Calculated properties

[GGA-PBE] LiNbO2 (space group P63/mmc), +1% biaxial strain in the (0001) plane: static dielectric constant ε0 = 16.7
[PET-OMAD-S (machine-learned potential)] tetragonal Li₂Mg₃As₂S (space group P4/mmm): heat of formation = -0.77 eV per atom
[GGA-PBE] monoclinic W₂TiRuO₈ (space group P2/m), +2% biaxial strain in the (001) plane: average volume per atom = 11.3 Å3/atom
[GGA-PBE] trigonal CdGe₂SiTe₅ (space group P3m1), -1.6% biaxial strain in the (0001) plane: electronic DOS in a window of about ±0.2 eV centered on the Fermi energy = 0.552 states/eV per atom
[PBE+D3(BJ)] trigonal InGa₃Te₂Se₂ (space group P3m1), +1% biaxial strain in the (0001) plane: cell length a = 4.037 angstrom, lattice parameter c = 16.25 angstrom, ρ = 5.335 g/cm³, mean nearest-neighbour (NN) spacing = 2.587 angstrom, smallest first-neighbour distance of gallium = 2.449 angstrom, distance from Ga to its farthest first-shell neighbor = 2.671 angstrom
[PET-OMat-S (machine-learned potential)] rhombohedral InAuSb₂ (space group R3m): c44 = 3.58 GPa, polycrystalline Poisson's ratio ν (Hill average) = 0.426, longitudinal wave speed cL in a polycrystal = 2.736 km/s, aggregate shear-wave velocity VS = 0.980 km/s, Debye temperature from elastic wave velocities = 103.4 K
[GGA-PBEsol] Ga4P3As (space group Amm2) (remark: doubtful): static dielectric constant ε0 = 13.3
[GGA-PBEsol] orthorhombic SnGeSi₄ (space group Imm2), +1.5% biaxial strain in the (001) plane: cell length a = 4.052 angstrom, cell parameter along the b axis = 4.058 angstrom, lattice parameter c = 16.77 angstrom, ρ = 3.659 g/cm³, mean nearest-neighbour (NN) spacing = 2.436 angstrom, smallest first-neighbour distance of germanium = 2.430 angstrom